Calculated properties

cubic cesium potassium yttrium chloride Cs<sub>2</sub>KYCl<sub>6</sub> (Fm-3m, cubic); RS-DDH; computed lowest direct band-gap energy E<sub>dir</sub>: 8.361 eV
orthorhombic intermetallic TiCu<sub>5</sub> (Cmmm, orthorhombic); MACE-MPA-0 (machine-learned potential) (remark: without LO-TO splitting); maximum zone-center phonon frequency (no LO-TO splitting): 236 cm^-1
trigonal intermetallic Mg<sub>6</sub>Ir<sub>2</sub>Rh (P-3m1, trigonal); SCAN; E<sub>form</sub>: -0.42 eV atom⁻¹
orthorhombic CaYGe2 (Amm2); DFT (PBEsol); E<sub>form</sub>: -0.81 eV atom⁻¹